First-principles data

Formula, Theory, Remark, Calculated Tauc gap [eV], Refractive index at 633 nm
amorphous Hf82Mg10La8 oxide, r²SCAN with HSE06's shift, a learned potential made the glass, 5.60, 2.073